{"compound": "osmium diselenide (OsSe2)", "system": "slab model of the (001) surface, about 9 Å thick, with S for the outermost Se", "method": "HSE06", "calculated band gap [eV]": 0.85}
{"compound": "HfZrSiGeO8", "space_group": "I-4m2", "method": "MACE-MPA-0 (machine-learned potential)", "elastic Debye temperature [K]": 560.5}